DFT results

We ran v2-sregTM on CrFePt6 (space group P4/mmm, no. 123) (-1.6% (110) biaxial strain) and found that its net moment is 0.94 μB/atom.

We ran mTASK on SrFe2Se6 (space group P-31m, no. 162) and found that its net moment is 0.58 μB/atom.

We ran TASK on MgV2ZrO6 (space group R3, no. 146) (FM state) and found that its net moment is 0.40 μB/atom.

When PbMn2Cl6 (space group P-31m, no. 162) (-1% uniaxial strain parallel to [0001]) is calculated with DFT (PBEsol), the net moment is 1.11 μB/atom.

We ran SCAN+rVV10 on Ba5V5O14 (space group P-3m1, no. 164) and found that its net moment is 0.29 μB/atom.

We ran DFT (PBEsol) on UPtGa (space group P-62m, no. 189) and found that its net moment is 0.68 μB/atom. Measurements on it find a saturation moment per atom of 0.4 μB (Fe2P type, polycrystal, 4.2 K, spontaneous moment).

When Hf3Ru2Fe (space group P4/mmm, no. 123) (at 12 GPa) is calculated with SCAN+rVV10, the net moment is 0.04 μB/atom.

We ran hybrid DFT (HSE06) on HfMn2Ga4 (space group Immm) and found that its net moment is 1.13 μB/atom.

We ran PBEsol+SOC on BaYb2NiO5 (space group Immm, no. 71) (remark: 4f moments left out) and found that its net moment is 0.16 μB/atom.

When BaCrPO6 (space group P312, no. 149) (lattice fixed to that of BaMoPO6) is calculated with DFT (PBEsol), the net moment is 0.11 μB/atom.

When MnFeCo20Ni2 (space group Amm2, no. 38) is calculated with DFT (PBEsol) (remark: doubtful), the net moment is 1.29 μB/atom.

We ran DFT (PBEsol) on CrPt6Sb (space group P4/mmm, no. 123) and found that its net moment is 0.43 μB/atom.

When MnGe4S5 (space group I4, no. 79) (ferromagnetic (101) sheets with alternating magnetization) is calculated with CAM-B3LYP, the net moment is 0.00 μB/atom.

When CrCu7 (space group Fm-3m, no. 225) is calculated with hybrid DFT (HSE06), the net moment is 0.55 μB/atom.

When MnCo7 (space group Fm-3m) (+1% biaxial strain in the (110) plane, other dimensions held) is calculated with DFT (PBEsol) (remark: doubtful), the net moment is 1.71 μB/atom.

We ran hybrid DFT (HSE06) on NiWO4 (space group P2/c) (remark: not the ground state) and found that its net moment is 0.33 μB/atom.

We ran DFT (r2SCAN) on Co5Al (space group P4/mmm, no. 123) (lattice fixed to that of Pt5Al) and found that its net moment is 1.57 μB/atom.

When TiAuAg (space group I4mm) (on the lattice of ScAuAg) is calculated with DFT (LDA), the net moment is 0.08 μB/atom.

We ran DFT (r2SCAN) on Cu3Fe2Co (space group Pm) and found that its net moment is 1.21 μB/atom.

We ran GAM on Co5Al7 (space group Amm2, no. 38) (shear strain of +1.5% between the [100] and [010] directions) and found that its net moment is 0.31 μB/atom.

When MoAu4 (space group C2/m, no. 12) (-1% (010) biaxial strain) is calculated with rMS-RPBEl, the net moment is 0.00 μB/atom.

When Ir3Co4Ru (space group Cm, no. 8) is calculated with hybrid DFT (HSE06), the net moment is 1.23 μB/atom.

When Co2NiCu3Sn2 (space group Pm) is calculated with DFT (LDA), the net moment is 0.19 μB/atom.

When Na2ScCrO4 (space group P2/m) is calculated with PBEsol+SOC, the net moment is 0.38 μB/atom.